Computed values

Zr-doped SrTiO3 perovskite (5 Zr replacing Ti per 8 f.u.), one SQS realization, zero-stress geometry, s.g. P1 / HSE06 on r2SCAN+rVV10 geometries (remark: not checked against measurements) / calculated band gap E_g 4.3 eV
intermetallic Zr5ZnSn3 [P6_3/mcm, no. 193], structure optimized with r2SCAN / r2SCAN + Boltzmann transport with a constant mean free path (remark: not checked against measurements) / transverse orbital magnetoresistance Δρ/ρ at Bλ = 100 T nm (averaged over three axes) 3.3 % / transverse orbital magnetoresistance Δρ/ρ at Bλ = 1000 T nm (averaged over three axes) 75 % / longitudinal orbital MR (three-axis average, field × mean free path = 100 T nm) 1.9 % / longitudinal orbital MR (three-axis average, field × mean free path = 1000 T nm) 32 %
OH-terminated amorphous HfO2 (6.7 OH nm⁻²), inhibitor layer of (tert-butyl)(dimethylamino)dimethylsilane (bound by SiMe2(tBu)(NMe2) + H* → SiC6H15* + C2H7N), A = 1.19 nm², θ = 0.8 molecules nm⁻² / r2SCAN+rVV10 (remark: one patch of a glass that a learned potential made; this layer may not form) / mean Si–O bond distance between adsorbate and surface 1.63 Å / average Bader charge on each molecule's largest adsorbed fragment 0.83 e / Δμ per cell vs. the uninhibited surface (positive for positive end outward) -0.02 e Å
Ru(0001)-(1×1)-H with H in all fcc hollows, O atom (bonded to Ru, and to Ru of the surface; one of 2 alike) of intact adsorbed RuO4, coverage 0.99 × 10¹⁴ cm⁻² / r2SCAN ΔSCF on r2SCAN+rVV10 geometries (remark: not checked against measurements; at best metastable, as a reacted form is lower) / O 1s core-level shift (CLS) from O bound to Ru in gas-phase RuO4 after conversion to the vacuum scale by adding the adsorbate-free surface's work function -4.95 eV / initial-state part of BE(O 1s) + Φ(adsorbate-free surface) − BE(1s of Ru-bonded O in RuO4 gas) -1.57 eV / final-state component ΔE_final of the O 1s shift from O bonded to Ru in RuO4 gas, after addition of the work function of the surface without adsorbate -3.38 eV
Pca21-phase ZrO2 with Ce on 12.5% of cation sites, the Ce dopants taking adjacent cation planes normal to the polar phase's c axis in succession, no applied stress or strain, modeled with a Zr28Ce4O64 cell / r2SCAN+rVV10 / Q_Bader(Ce), mean 2.41 e / Q_Bader(Zr), mean 2.69 e / Q_Bader(O), mean -1.33 e
interstitial B at the Σ7 (321)[-111] symmetric tilt grain boundary in bcc W, 0.38 nm² of boundary per B atom, tensile test along the boundary normal at T = 0 K, in-plane lattice constants held fixed, 60-site bicrystal, shortest in-plane dimension 5.5 Å, boundary separation 13 Å, zero strain at the length of the solute-free bicrystal / r²SCAN / distance between the B-W neighbours that the load stretches most (at the highest stress) 3.66 Å / radius of the largest void, to the nearest nucleus (at the highest stress) 2.4 Å / largest lateral slip between neighbouring atoms (at the highest stress) 0.7 Å
InGaZnO4 [P2/m], N on O's site next to Zn on Ga's site, Ga and Zn ordered in rows, charge +3, C1 symmetry / RPBE at r2SCAN's lattice / mean separation of the defect's nitrogen atom from 2 neighbouring oxygen atoms 1.371 Å
CH3-terminated amorphous SiO2 (4.1 Si-CH3 nm⁻²), O atom (in CH2O2; bonded to H and C) of reacted HCOOH (turned into C2H5O2 (with CH3 from the slab, on Si)), coverage 0.69 × 10¹⁴ cm⁻² / r2SCAN on r2SCAN+rVV10 geometries (remark: one small patch, and a learned potential made the glass; other products may be lower) / ground-state q_Bader(O) -1.21 e / Bader charge of O with the core hole (hole charge included) -0.89 e / Bader electron gain ΔN of the adsorbate in response to core ionization (overestimates the transferred charge) 0.32
interstitial H atom just below the stepped (321) surface of molybdenum, 1.8 H nm⁻², minimum-energy subsurface site no deeper than 2.15 Å / r2SCAN+rVV10 on rescaled rev-vdW-DF2 geometries (remark: the same calculation in rev-vdW-DF2 missed its lab check on pure metals) / energy change per hydrogen atom absorbed from H2 gas (negative if energy is released) 0.54 eV / energy with respect to surface-adsorbed H 1.42 eV
Sn atom adsorbed on free-standing graphene containing a divacancy with 4 O-for-C substitutions around its edge, adsorption geometry, 70-atom sheet under periodic boundary conditions / r2SCAN+rVV10 / vacuum level on the atom's side minus Fermi level 4.04 eV
Sc-doped, O-deficient tetragonal Hf0.5Zr0.5O2 (P42/nmc) with Sc on 6.25% of cation sites and compensating vacancies on 1.56% of O sites, in-plane lattice fixed to the polar phase's (111) plane at +2% biaxial strain, most stable orientation of this phase, one Hf15Zr15Sc2O63 special quasirandom structure / LDA (remark: not checked against measurements; the tetragonal cell is distorted, and is tetragonal only on average) / smallest pseudocubic lattice constant 5.041 Å / second-longest pseudocubic lattice parameter 5.061 Å / longest pseudocubic lattice constant 5.137 Å
Ti2CN [I4_1/amd, no. 141], W at an interstitial site, alloy with ordered site occupancies / r²SCAN (remark: not checked against measurements; it pushes an atom of Ti off its site) / heat of solution of W from bulk tungsten 10.73 eV
Mo cluster of 4 atoms on β-Si3N4(10-10) carrying 4.5 NH2/nm² and 4.5 NH/nm² / r2SCAN+rVV10 (remark: this method missed its lab check; reactions weren't searched for, so a lower one may exist) / ΔE (surface-bond-breaking vs lowest-energy intact configuration) -0.53 eV
amorphous In-Zn oxide (In:Zn = 1:3), H atom (neighbours Zn at 1.67 Å (which has 3 O), Zn at 1.71 Å (4 O); nearest O at 2.44 and 2.55 Å) at interstitial H (charge -1; as H on metal; nearest metals Zn at 1.7 Å, Zn at 1.7 Å, Zn at 2.6 Å, Zn at 2.6 Å and Zn at 2.7 Å) / r²SCAN (remark: such values missed their lab check, which had only other elements; a learned potential made the glass; usually not the lowest form at this charge) / electric quadrupole coupling constant C_Q of the ²H nucleus 0.050 MHz / EFG tensor asymmetry 0.52
CF3COOH adsorbed on Si(111), with one H on each top Si atom, coverage 0.87 per nm², reacted: C2H2O2F3 (with H from the surface, on Si) / RPBE-D3//r2SCAN+rVV10 (remark: not checked against measurements; other products may be lower) / reactive chemisorption energy, gas-phase reference (negative = exothermic) -1.07 eV
intermetallic NaAu2 [Fd-3m, no. 227], structure optimized with r2SCAN / HSE06 + Boltzmann transport with a constant relaxation time (remark: the same calculation in r2SCAN missed its lab check on Hall coefficients for a constant mean free path) / 295 K ordinary Hall coeff. (low field, − for electrons, + for holes) -1.21 ×10⁻¹⁰ m³/C